DFT results

* unsupported (001) nanosheet comprising 12 cationic layers of orthorhombic Pca21-ZrO2, c as polar axis, positive polar surface functionalized with OH⁻ and negative one with H⁺, areal density 1 per 27 Å² each: r²SCAN+rVV10 (remark: not checked against measurements) ⟨q_Bader⟩ of cations in cation layer 7 (numbered from the surface that P points to) 2.68 e, ⟨q_Bader⟩ of cations in cation layer 8 (numbered from the surface that P points to) 2.68 e, ⟨q_Bader⟩ of cations in cation layer 9 (numbered from the surface that P points to) 2.68 e, ⟨q_Bader⟩ of cations in cation layer 10 (numbered from the surface that P points to) 2.68 e, ⟨q_Bader⟩ of cations in cation layer 11 (numbered from the surface that P points to) 2.68 e, ⟨q_Bader⟩ of cations in cation layer 12 (numbered from the surface that P points to) 2.63 e
* unsupported 8-cation-layer HfO2 (112) slab cleaved from the tetragonal P42/nmc phase, orientation given for a 3.6 × 3.6 × 5.2 Å bulk cell, excess oxygen bound as peroxide, 1 O per 36 Å² cell on each surface: r²SCAN+rVV10 (remark: not checked against measurements) avg. cation Bader charge, cation layer no. 7 from higher-vacuum-level surface 2.64 e, avg. cation Bader charge, cation layer no. 8 from higher-vacuum-level surface 2.61 e
* unsupported (011) nanosheet comprising 8 cationic layers of orthorhombic Pca21-Hf0.5Zr0.5O2, P ∥ c, alt. Hf/Zr planes, Cl⁻ ads. on (+) face, H⁺ ads. on (−) face, 1 each per 37 Å²: r²SCAN+rVV10 (remark: not checked against measurements) ⟨q_Bader⟩ of cations in cation layer 7 (numbered from the surface that P points to) 2.68 e, ⟨q_Bader⟩ of cations in cation layer 8 (numbered from the surface that P points to) 2.62 e